Calculated properties

Cs2O2S2W [C2/c], (001)-plane biaxial strain: -0.75% by DFT-PBEsol → E(ε) − E(0) 0.276 meV atom⁻¹, average in-plane stress (tensile positive) -0.202 GPa
Sr2GeO4 [I4/mmm] by DFT-PBEsol (remark: without LO-TO splitting) → top zone-centre optical mode 602 cm-1
AsClSe [P3m1], under 3 GPa by DFT (LDA) (remark: without LO-TO splitting) → top zone-centre optical mode 290 cm-1
B4HfTa [P6/mmm], with the lattice vectors of HfZrB4 by DFT-r2SCAN → bulk resistivity × MFP, c direction 9.856 10⁻¹⁶ Ω m²
CMo4N4Ta [P3m1] by DFT-r2SCAN → intrinsic resistivity at 300 K 38 micro-ohm cm
Br2ClCr [P1] by r²SCAN+rVV10 → lowest zone-centre optic mode frequency (negative when imaginary) 76.45 cm-1
ordered Cd0.2Hg0.4Zn0.4S [R3m] by Stillinger-Weber (force field) → C44 26.48 GPa, polycrystalline Poisson's ratio ν (Hill average) 0.328, vL (polycrystal) 4.575 km/s, transverse wave speed cT in a polycrystalline solid 2.315 km/s, Debye temperature from elastic constants 272.5 K
ordered Hf0.25Zr0.75H2 [I4/mmm] by OFR2 → average DOS within approximately ±0.4 eV of the Fermi level 0.217 states/eV per atom, alloy formation enthalpy from the I4/mmm parent compounds ZrH2 and HfH2 -1.514 meV atom⁻¹